r²SCAN+rVV10 predicts that a slab model of the antipolar orthorhombic Pbca HfO2 (210) surface (free-standing, 8 cation layers) (indexed on a 10.0 × 5.2 × 5.0 Å cell, bare) (remark: not checked against measurements) has a mean bond length in cation layer 1 (counted from the surface, mean of both faces) of 2.061 Å, a mean bond length in cation layer 2 (counted from the surface, mean of both faces) of 2.128 Å, a mean bond length in cation layer 3 (counted from the surface, mean of both faces) of 2.127 Å and a mean bond length in cation layer 4 (counted from the surface, mean of both faces) of 2.132 Å.

r²SCAN+rVV10 predicts that a slab model of the antipolar orthorhombic Pbca Hf0.5Zr0.5O2 (201) surface (free-standing, 3 cation layers) (indexed on a 10.0 × 5.2 × 5.1 Å cell, Hf and Zr in alternate planes, bare) (remark: not checked against measurements; the film left that phase as it relaxed, and what it became depends on the search) has a mean bond length in cation layer 1 (counted from the face with the higher vacuum level) of 2.070 Å, a mean bond length in cation layer 2 (counted from the face with the higher vacuum level) of 2.136 Å and a mean bond length in cation layer 3 (counted from the face with the higher vacuum level) of 2.069 Å.

r²SCAN+rVV10 gives an m-ZrO2 (-101) slab in vacuum (P21/c, 8 cation layers) (with 1 HCl taken up on each face per 35 Å² cell) (remark: not checked against measurements) a mean bond length in cation layer 1 (counted from the surface, mean of both faces) of 2.146 Å, a mean bond length in cation layer 2 (counted from the surface, mean of both faces) of 2.143 Å, a mean bond length in cation layer 3 (counted from the surface, mean of both faces) of 2.144 Å and a mean bond length in cation layer 4 (counted from the surface, mean of both faces) of 2.143 Å.